First-principles data

Calculations on the gas-phase dissociative electron attachment e⁻ + SiMe3Et → SiMe3⁻ + C2H5 with r2SCAN-D4//ωB97X-D3(BJ) (remark: not checked against measurements) yield a thermochemical threshold energy at 0 K of 2.72 eV. With r2SCAN+rVV10, we obtain for the etch step (*N)3Si(NH2) + HF(g) + H2O(g) → (*N)3SiF + H2O(g) + NH3(g) (HF replacing NH2, with H2O as the proton's relay) on amorphous Si3N4 with 4.3 NH2 and 4.3 NH per nm² (at the Si that starts bonded to N at 1.72, N at 1.75, N at 1.77 and N at 1.77 Å, whose 1.72 Å bond breaks, 1.16 nm² cell) (remark: one patch of a glass that a learned potential made; one site of one small amorphous model; the surface is metastable, as it has a lower form) a highest occupied level of the slab (before the step, relative to vacuum) of -4.52 eV and a lowest unoccupied level of the slab (before the step, relative to vacuum) of -0.78 eV. With B2GP-PLYP-D3(BJ)//ωB97X-D3(BJ), we obtain for the gas-phase ion-pair dissociation e⁻ + TaF5(C2H4) → TaF4(C2H4)⁺ + F⁻ + e⁻ (remark: not checked against measurements) a thermochemical threshold energy at 0 K of 9.61 eV. Calculations on Ge substituting for In, with H added, near the a-HfO2/a-In2O3 interface (within non-crystalline In2O3, 3.1 Å from interface no. 1) with HSE (remark: one site in one model; the glass itself may hold the carrier; this method missed its lab check) yield a transition level above valence band of amorphous In2O3 (+4/+2) of 1.44 eV. Calculations on the reaction [C4H4N]* + HfCp(NMe2)3 → NMe2* + [C4H4N]Hf(C5H5)(NMe2)2 (HfCp(NMe2)3 = (cyclopentadienyl)tris(dimethylamido)hafnium) at a full inhibitor layer of pyrrole (bound by pyrrole + OH* → C4H4N* + H2O; 3.3 per nm²) on OH-terminated amorphous HfO2 (6.7 OH nm⁻²) (surface cell area 1.19 nm², p = 10 Pa) with transition-state theory on optB88-vdW//r2SCAN+rVV10 (remark: not checked against measurements; an unconfirmed saddle; one patch of a glass that a learned potential made; with estimated vibrations) yield a log10 of the net rate per site in s⁻¹, ignoring competing reactions (150 °C) of -8.2, a log10 of the net rate per site in s⁻¹, ignoring competing reactions (250 °C) of -7.7 and a log10 of the net rate per site in s⁻¹, ignoring competing reactions (350 °C) of -7.4. With transition-state theory on ωB97M-V//PBE0-D3(BJ), we obtain for the gas-phase reaction Ga(NMe2)3 + H2O → Ga(NMe2)2(OH) + HNMe2 (remark: not checked against measurements; the reactants first form a complex; the barrier from the reactants' complex may be much higher) a log10 of the rate per molecule in s⁻¹ under 100 Pa of the co-reactant (200 °C) of 4.3, a log10 of the rate per molecule in s⁻¹ under 100 Pa of the co-reactant (300 °C) of 4.0 and a log10 of the rate per molecule in s⁻¹ under 100 Pa of the co-reactant (400 °C) of 3.8. With CCSD(T)//ωB97X-D3(BJ), we obtain for the gas-phase ion-pair formation e⁻ + InMe2(O2CH) → InMe2⁺ + O2CH⁻ + e⁻ (remark: not checked against measurements) a thermochemical threshold energy at 0 K of 7.13 eV. With DD-RSH-CAM, we obtain for interstitial Na in h-BN (space group P63/mmc) (remark: a lower state may be missing; this method missed its lab check) a transition level above valence band (+1/0) of 6.08 eV and a transition level below conduction band (+1/0) of 0.65 eV. Calculations on the reaction O-SiMe3* + ZrCl4 → O-ZrCl3* + SiMe3Cl (inhibitor's displacement; following O-H* + SiMe3(NMe2) → O-SiMe3* + HNMe2; the grafted Si is bonded to one O of the surface) on α-cristobalite SiO2(101) with 4.9 Q3 silanols (single Si-OH) per nm² (1.63 nm² simulation cell) with RPBE//r2SCAN+rVV10 (remark: not checked against measurements) yield an adsorption energy before reaction (negative if bound) of 0.56 eV, a reaction energy (from the separated reactants to the separated products) of -0.04 eV, a reaction energy (from the separated reactants to the adsorbed products, before desorption) of 0.70 eV and a desorption energy of the gaseous product of -0.74 eV. With ωB97M-V/SMD//B3LYP-D4, we obtain for the aqueous cleavage of the Ga-O bond of [Ga(OH)3-OSi(OH)3]⁻ (a cluster model of a silicate of Ga) by HF with H3O⁺ (pathway with the new ligand coordinating to the metal first, 3 additional explicit waters, preformed etchant complex at 1 mol/L) (remark: this method missed its lab check; includes the metal's uptake of water; the metal may hold too few waters; forms with a further bridge, which can be much lower, were left out) an electronic energy of the product complex relative to the separated reactants of -129.6 kJ/mol. Calculations on the reaction Ru(C2H5)Cp(CO)2* → Ru(cyclo[CCHCHCHCH])(C2H5)(CO)2* + H* on Ru(10-11) with rev-vdW-DF2 (remark: this method missed its lab check) yield an activation barrier from the adsorbed reactant of 0.27 eV and an energy of the transition state relative to the gas-phase reactant of -3.09 eV. With LAK on r2SCAN geometries, we obtain for a Zn atom (bonded to 4 O; 3.47 Å from the defect) at an O vacancy (charge 0; the missing O was bonded to 1 In, 2 Ga and 1 Zn; nearest metals Ga at 1.6 Å, In at 1.6 Å, Zn at 1.9 Å, Ga at 3.2 Å and Ga at 3.2 Å) in amorphous InGaZnO_x (In/Ga/Zn molar ratio 1/2/1) (remark: such values missed their lab check; a learned potential made the glass; includes a lasting rearrangement of the glass) a quadrupole coupling C_Q of ⁶⁷Zn of 18.7 MHz. With r2SCAN ΔSCF on r2SCAN+rVV10 geometries, we obtain for a surface Al atom (bonded to 3 O, and to F of the adsorbate; 0.2 Å above the adsorbate-free surface's top heavy atom; one of 2 alike) beside intact adsorbed hexafluoroacetylacetone (enol) on clean α-Al2O3(0001) surface (coverage = 0.73/nm2) (remark: its lab check passed, but had no case like this; its calibration, in a metal, may not carry over; at best metastable, as a reacted form is lower; a bond of the surface opens) a core-level Al 2p3/2 binding energy (from the vacuum level of the adsorbate-free surface, calibrated to one measured line) of 79.01 eV. Calculations on interstitial O near the SiO2/Si(110) interface (7.9 Å into the Si from interface 1, bonded to 2 Si at charge 0) with r²SCAN (remark: one site in one model; shallow levels aren't counted) yield a stable charge across the gap of Si of 0.00 e. Calculations on an In atom (with a share of the trapped electrons; neighbours O at 2.07, 2.21, 2.31 and 2.58 Å; nearest metal Ga at 2.70 Å; 2.06 Å from the defect) at an O vacancy holding one H (charge -1; as H on metal; the missing O was bonded to 4 In; nearest metals In at 2.1 Å, In at 2.3 Å, In at 2.3 Å, In at 2.6 Å and Ga at 3.1 Å) in amorphous In-Ga oxide (In:Ga = 1:1) with HSE06 ΔSCF on r2SCAN geometries (remark: not checked against measurements; a learned potential made the glass; it may ionize in a larger cell; metals trap two of the electrons, and in HSE06 such forms are almost never as stable as charge +1; without the cell's charged background, about 0.2 eV higher per unit of positive charge) yield a core-level In 3d binding-energy shift (relative to its element's mean in the defect-free film) of -1.16 eV. With r2SCAN-D4//ωB97X-D3(BJ), we obtain for gaseous Pt(CO)2(NCMe) (name: (acetonitrile)dicarbonylplatinum) (remark: not checked against measurements) a vertical ionization energy of 8.19 eV, an adiabatic ionization energy of 7.35 eV, an adiabatic electron affinity (the anion is in loosely held pieces) of 1.14 eV and an anion vertical detachment energy (the anion is in loosely held pieces) of 1.66 eV. With DLPNO-CCSD(T)/CBS//B3LYP-D4 plus ωB97M-V/SMD solvation, we obtain for the Zr-N bond-breaking reaction in wet etching of an oxidized zirconium nitride surface (modeled as the cluster Zr(OH)3-NH2) by aqueous HF (1 M etchant, 3 more waters treated explicitly, bond from the metal to the incoming group forms first) (remark: this method missed its lab check; the change with temperature is unreliable; the metal has fewer neighbors than in many solids, so may react far more easily than its film; the metal may hold too few waters; ωB97M-V's barriers on metals are below measured ones) a log10 of the Eyring rate per bond in s⁻¹ (80 °C, 1 mol/L of etchant) of 5.1. Calculations on the reaction SiHI2(g) → SiI2(g) + H(g) with B2GP-PLYP-D3(BJ)//ωB97X-D3(BJ) (remark: not checked against measurements) yield a bond dissociation energy at 0 K of 2.08 eV. Calculations on the transition structure for MoO(SiH2ClO)Br2Cl formation by gas-phase addition of SiH2Cl2 to MoO2Br2 (via the spin-singlet route) with ωB97X-D3(BJ) yield a magnitude of the imaginary frequency of 160 cm-1 and a total Hirshfeld charge on the first reactant's atoms of 0.03 e. With r2SCAN-D4//ωB97X-D3(BJ), we obtain for gaseous WO2 (name: tungsten dioxide) (remark: not checked against measurements) a vertical ionization energy of 8.73 eV, an adiabatic ionization energy of 8.69 eV, a vertical electron affinity of 1.89 eV, an adiabatic electron affinity of 2.10 eV and an anion vertical detachment energy of 2.26 eV. With RPBE on rescaled r2SCAN geometries, we obtain for a free-standing 0.57 nm thick (110) film of CuAl2 (space group I4/mcm) (5 atomic layers, both faces Al-terminated and cut 1.35 Å above the next Al layer, with 4.9 Cl atoms/nm² adsorbed in an ordered layer on the top face, 300 K, current along [1-1-1]) (remark: not checked against measurements) a ballistic conductance per width of 5.85 G₀/nm, a ballistic conductance per cross-sectional area of 0.787 ×10¹⁵ S/m², a ratio to the bulk's ballistic conductance per area of 0.810, a ratio to the bulk's conductivity (at the same constant relaxation time) of 0.575 and a ratio to the clean film's ballistic conductance (along the same crystal direction) of 0.751. Calculations on TiSi2 (space group Fddd) (C54 structure, axes b < a < c) with r²SCAN yield a Bader charge of Si (on the site beside 5 Si and 5 Ti) of -0.61 e and a Bader charge of Ti (on the site beside 10 Si) of 1.21 e. Calculations on the etch step *AlF2 + *F → AlF3(g) (the Al is an adatom, and takes F from the terrace) on NiAl(110) with 9.7 F per square nanometre adsorbed on its terrace (in-plane supercell area: 0.92 nm2) with rev-vdW-DF2//r2SCAN+rVV10 (remark: not checked against measurements) yield a reaction energy (to the adsorbed product in its lowest form found) of -1.02 eV. Calculations on interstitial C (C_i) in wurtzite AlN (space group #186) (charge 0, spin 1, about Cs symmetry, nucleus: C with 1 N at 1.31 Å and 3 Al at 1.91 to 2.27 Å, part of the defect and with the most spin) with DD-PBE0 on HSE06 geometries (remark: the ground state is unsure) yield an isotropic ¹³C hyperfine coupling a of 9.19 MHz, an axial ¹³C hyperfine coupling b (A∥ = a + 2b) of -20.4 MHz and a net spin on the atom (in its Voronoi cell) of 0.801 electrons.